First-principles data

clean m-ZrO<sub>2</sub>(-111), C atom (in C6H18N3Zr; bonded to 3 H and N; C-N 1.47 Å; one of 5 alike) of reacted Zr(NMe2)4 (split into C6H18N3Zr (on O and Zr) and C2H6N (on Zr)), areal coverage of 0.75 per square nanometer | HSE06 ΔSCF on r2SCAN+rVV10 geometries (remark: not checked against measurements; other products may be lower) | C 1s chemical shift relative to C bonded to 3 H and N in gaseous tetrakis(dimethylamido)zirconium, averaged over 8 such atoms -0.34 eV
bixbyite In<sub>2</sub>O<sub>3</sub>, Te atom occupying an O lattice site (Te<sub>O</sub>), total magnetization (μB): 1 for q = +1, 0 for q = 0 | HSE06 (remark: one charge is never the lowest (negative U)) | (+/0) CTL above the VBM 2.07 eV | (+/0) CTL below the CBM 0.54 eV
zinc-blende GaAs in F-43m, no. 216, Ga-Li pair (Ga<sub>As</sub>–Li<sub>i</sub>), charge -1, C3v symmetry, atom: the defect's Li, with 7 Ga and 3 As as neighbours | r2SCAN | largest eigenvalue of the on-site force-constant matrix (all other atoms held fixed) 4.06 eV/Å² | on-site IFC (intermediate axis, other atoms fixed) 2.99 eV/Å² | smallest eigenvalue of the on-site force-constant matrix with all other atoms held fixed 2.94 eV/Å²
hexagonal GaN, Au atom occupying a Ga lattice site (Au<sub>Ga</sub>), charge 0, spin 1, about Cs symmetry, nucleus: Ga with 4 N at 1.93 to 1.95 Å, 3.32 Å from the atom with the most spin, mean of 2 alike | DD-PBE0 on HSE06 geometries (remark: the ground state is unsure; the sign means little, as η is near 1) | ⁶⁹Ga quadrupolar coupling constant C<sub>Q</sub> 5.42 MHz